We ran r²SCAN+rVV10 on MeNH2 adsorbed on α-cristobalite SiO2(101) with 4.9 single silanols per nm² (not dissociated, surface concentration 0.61E14 cm-2) (remark: this method missed its lab check) and found that its binding energy to the surface (negative if bound) is -0.89 eV.
When SiH3(NMe2) adsorbed on amorphous HfO2 with 6.7 F per nm² (not dissociated, surface concentration 0.84E14 cm-2) is calculated with RPBE-D3//r²SCAN+rVV10 (remark: not checked against measurements; one small patch, and a learned potential made the glass; the surface is metastable, as it has a lower form), the binding energy to the surface (negative if bound) is -1.15 eV.
We ran optB88-vdW//rev-vdW-DF2 on Al(CH3CH(CH2)CH3)2Cl adsorbed on the Al-terminated γ-TiAl(110) surface (remark: the same calculation in rev-vdW-DF2 missed its lab check; some starts fell apart, so it may be short-lived) and found that its ΔE_ads (negative for stable adsorption) is -1.57 eV and its reaction energy to form it from solid aluminum and gaseous CH4, HCl and H2 is 2.20 eV.
When adsorbed Al(CH3)F2 on Ru(0001) is calculated with r²SCAN+rVV10//rev-vdW-DF2 (remark: the same calculation in rev-vdW-DF2 missed its lab check; some starts fell apart, so it may be short-lived), the ΔE_ads (negative for stable adsorption) is -1.83 eV and the reaction energy to form it from solid aluminum and gaseous CH4, HF and H2 is -3.86 eV.
We ran RPBE-D3//r²SCAN+rVV10 on GaMe3 adsorbed on Si(100)-(2×1), with one F on each dimer atom (not dissociated, surface concentration 0.85E14 cm-2) (remark: not checked against measurements; at best metastable, as a reacted form is lower in r2SCAN+rVV10) and found that its binding energy to the surface (negative if bound) is -0.18 eV.
We ran r²SCAN+rVV10 on GeH4(ads) on bare α-phase Al2O3(0001) (not dissociated, surface concentration 0.73E14 cm-2) (remark: not checked against measurements) and found that its binding energy to the surface (negative if bound) is -0.53 eV.
When Rh(CH2CHCH2)3 adsorbed on the Rh(111) surface precovered with 5.7 × 10^14 CO/cm² (slab cell with a surface area of 1.57 nm²) is calculated with rev-vdW-DF2 (remark: this method missed its lab check on clean surfaces), the ΔE_ads (negative for stable adsorption) is -2.26 eV.
We ran vdW-DF2 on SiH3(NEt2) adsorbed on bare Mo(110) (coverage 0.89 per nm², intact) (remark: the same calculation in r2SCAN+rVV10 missed its lab check; at best metastable, as a reacted form is lower in r2SCAN+rVV10) and found that its binding energy to the surface (negative if bound) is -1.74 eV.